Compound & Symmetry & Theory & Total energy with respect to the F222 structure [meV/atom] \\
\hline
SnGe & P6_3mc & SevenNet-l3i5 (machine-learned potential) & -147.7 \\